Calculated properties

Compound; Symmetry; Case; Functional; Remark; Result
CuCsF₃; P4/mbm; (100) face, 6.4 Å thick; hybrid DFT (HSE06); doubtful: this k-mesh is coarse for a metal; electron affinity 4.00 eV
Sn₅NiY₃; P31m; neutral Sn vacancy (VSn) (9-fold site), supercell size: 27 atoms; HSE12; -; density of states within about 0.4 eV of the Fermi level 0.413 states/eV per atom
LuLiTe₂; R3̄m; (112̄0) face, 14.7 Å thick; DFT-PBEsol; -; theoretical smallest direct gap 0.919 eV
VNbLi₂Se₄; P6̄m2; (112̄0) face, 3.4 Å thick; DFT (r2SCAN); doubtful; magnetic moment 0.25 μB per atom
HgZn2Te3; Pm; Sb substituting for Zn (site 4 of 4), 1 in 8; DFT (r2SCAN); doubtful; substitution energy 2.70 eV
CoPt4; I4/m; (110) surface, 4.3 Å film; PBEsol+SOC; -; "density of states within about 0.2 eV of the Fermi level 1.748 states/eV per atom; largest spin moment on one atom 1.949 μB; largest orbital moment on one atom, in size 0.096 μB"
InLiRb₂F₆; Fm3̄m; Ca at the Rb position (CaRb), 1 of 8 replaced; r²SCAN+D3(BJ); -; "net spin moment of the cell 1 μB; largest spin moment on one atom 0.207 μB"
NaPoSe₂; I4₁/amd; (101) face, 5.3 Å thick; EV93; doubtful; work function 4.01 eV
VNa₂KO₄; I4̄2m; (100) face, 5.7 Å thick; DFT-PBEsol; -; surface energy 0.43 J/m²
D024 Pd₃Zr; P6₃/mmc; (101̄1) face, 9.7 Å thick; DFT-PBEsol; -; density of states within about 0.2 eV of the Fermi level 0.454 states/eV per atom
PtY₅S₄; I4/mmm; (100) face, 7.8 Å thick; SevenNet-l3i5 (machine-learned potential); -; surface energy 0.90 J/m²
Ir₂Sr₂Ba₂O₉; P3̄m1; -; DFT (r2SCAN); doubtful: the cell and its end members may not have kept one structure; energy of mixing from Ba4Ir2O9 and Sr4Ir2O9 in the P-3m1 structure 37.84 meV/atom